DFT results

With MACE-MPA-0 (machine-learned potential), we obtain for rhombohedral In2Pb3S3Te3 (R3m) (remark: doubtful: it includes the strain energy of another functional's geometry) a ΔHf of -0.36 eV atom⁻¹.
Calculations on cubic LiRu3C (Pm-3m) with SevenNet-l3i5 (machine-learned potential) yield a ΔHf of 0.21 eV atom⁻¹.
Calculations on monoclinic InGa2S4 (Pm) with LDA (remark: doubtful: it includes the strain energy of another functional's geometry) yield a ΔHf of -0.71 eV atom⁻¹.
Calculations on orthorhombic InAl2P2Bi (Imm2) with PET-OMAD-S (machine-learned potential) yield a ΔHf of -0.21 eV atom⁻¹.
Calculations on monoclinic C2H4P4 (Cc) with rVV10 yield a ΔHf of 0.08 eV atom⁻¹.
With MACE-MPA-0 (machine-learned potential), we obtain for cubic TiMnIrSn (F-43m) a ΔHf of -0.38 eV atom⁻¹.
With PBEsol, we obtain for rhombohedral LiTiSe2 (R-3m) a ΔHf of -1.24 eV atom⁻¹.
With HSE06, we obtain for tetragonal Sc4Sb2PS (P4/mmm) a ΔHf of -1.40 eV atom⁻¹.
With AM05, we obtain for ZrNi2Al5 (I4/mmm) (remark: doubtful: it includes the strain energy of another functional's geometry) a ΔHf of -0.61 eV atom⁻¹.
Calculations on orthorhombic PbZn2SnS4 (Pmmm) with optPBE-vdW yield a ΔHf of -0.49 eV atom⁻¹.
Calculations on monoclinic LaTaN2O (P2_1/c) with PBEsol yield a ΔHf of -2.13 eV atom⁻¹.
Calculations on trigonal Pt4Cu5Al3 (P3m1) with SOGGA (remark: doubtful: it includes the strain energy of another functional's geometry) yield a ΔHf of -0.45 eV atom⁻¹.
Calculations on orthorhombic CuNi (Pmma) with PBEsol yield a ΔHf of 0.06 eV atom⁻¹.
With r²SCAN, we obtain for Ag2CdSiTe4 (I-4) a ΔHf of -0.23 eV atom⁻¹.
Calculations on B6As5Sb (Pm) with LDA yield a ΔHf of 0.07 eV atom⁻¹.
With PBEsol, we obtain for BaBiCuTe3 (Cmcm) a ΔHf of -0.68 eV atom⁻¹.
Calculations on monoclinic Sr2YInTe4 (P2/m) with LDA (remark: doubtful: it includes the strain energy of another functional's geometry) yield a ΔHf of -1.28 eV atom⁻¹.
With r²SCAN+D3(BJ), we obtain for trigonal Mg2In2O3Te2 (P-3m1) a ΔHf of -1.45 eV atom⁻¹.
Calculations on tetragonal LiNaSO4 (I-4) with PBEsol yield a ΔHf of -1.95 eV atom⁻¹.
Calculations on Sr3Ca3As4N2 (P-62m) with LDA (remark: doubtful: it includes the strain energy of another functional's geometry) yield a ΔHf of -0.99 eV atom⁻¹.
With r²SCAN, we obtain for hexagonal La3RhZn3Sn2 (P-62m) a ΔHf of -0.69 eV atom⁻¹.
Calculations on NbMoTe4 (Amm2) with HSE06 (remark: doubtful: it includes the strain energy of another functional's geometry) yield a ΔHf of -0.43 eV atom⁻¹.
With LAK, we obtain for hexagonal Zr4GaCdC2 (P-6m2) (remark: doubtful: it includes the strain energy of another functional's geometry) a ΔHf of -0.69 eV atom⁻¹.
With LDA, we obtain for rhombohedral Y4Ag2InGa (R-3m) (remark: doubtful: it includes the strain energy of another functional's geometry) a ΔHf of -0.48 eV atom⁻¹.